Simulation summary

m-hafnium oxide, O-site vacancy adjacent to Ti on the Hf site, charge -1, spin 1/2, on the O site with 3 Hf at a mean 2.08 Å, about C1 symmetry, nucleus: Ti with 6 O at 2.04 to 2.41 Å, part of the defect and with the most spin | r2SCAN on HSE06 geometries (remark: transition-metal guests' couplings missed their lab check; the orbital term is left out, and may be large; in a test radical the isotropic part was over 25% off the all-electron value) | anisotropic HFCC b(⁴⁷Ti) in A∥ = A_iso + 2b 12.4 MHz
rutile (titanium dioxide), H interstitial adjacent to a H interstitial, charge 0, spin 1, about C1 symmetry, nucleus: Ti with 6 O at 1.98 to 2.04 Å, with the most spin | DD-PBE0 on HSE06 geometries (remark: hardly checked against measurements for such a metal; the orbital term is left out, and may be large) | anisotropic HFCC b(⁴⁷Ti) in A∥ = A_iso + 2b 5.45 MHz
wurtzite GaN (P63mc), interstitial Ti, charge +1, spin 3/2, about C3v symmetry, nucleus: Ti with 6 N at 2.18 to 2.38 Å and 6 Ga at 2.34 to 2.56 Å, part of the defect and with the most spin | r2SCAN on HSE06 geometries (remark: transition-metal guests' couplings missed their lab check; the ground state is unsure; the orbital term is left out, and may be large; in a test radical the isotropic part was over 25% off the all-electron value) | anisotropic HFCC b(⁴⁷Ti) in A∥ = A_iso + 2b -0.15 MHz
beta-silicon nitride (P6₃/m, hexagonal), Ti on the Si site, charge -2, spin 1, about Cs symmetry, nucleus: Ti with 5 N at 1.96 to 2.67 Å, part of the defect and with the most spin | DD-PBE0 on HSE06 geometries (remark: transition-metal guests' couplings missed their lab check; the orbital term is left out, and may be large) | anisotropic HFCC b(⁴⁷Ti) in A∥ = A_iso + 2b 4.13 MHz